First-principles data

BaGe₂As₂ (P4₂mc), interstitial H atom | DD-RSH-CAM | (+1/-1) defect level above the top of the valence band 0.51 eV | (+1/-1) defect level below the bottom of the conduction band 0.13 eV